Simulation summary

hexagonal boron nitride, C-Mg pair (CB–MgB), defect charge 0, lattice constants taken from experiment
functional: r2SCAN
Bader charge of N (one atom 1.0 Å from the defect's centre): -1.78 e
Bader charge of N (one atom 1.9 Å from the defect's centre): -2.19 e
Bader charge of B (one atom 2.2 Å from the defect's centre): 2.21 e
Bader charge of N (one atom 2.2 Å from the defect's centre): -1.80 e
Bader charge of B (one atom 2.3 Å from the defect's centre): 2.20 e
Bader charge of N (one atom 2.4 Å from the defect's centre): -2.20 e

aminated monoclinic HfO2(001), with 3.8 bridging NH2 and 3.8 bridging OH per nm², N atom (in C8H25N4Sn; bonded to 2 C and Sn; one of 2 alike) of reacted Sn(NMe2)4 (turned into C8H25N4Sn (with H from the slab, on Hf and N)), coverage 0.95 per nm²
functional: r2SCAN on r2SCAN+rVV10 geometries
remark: the surface is metastable, as it has a lower form; other products may be lower
Bader charge of N (ground state): -1.28 e
Bader charge of N (with the core hole, counting its charge): -1.20 e
adsorbate's gain of Bader electrons with the core hole (which overstates the charge transfer): 0.16
range of the initial-state N 1s shifts over the like atoms (highest less lowest): 0.29 eV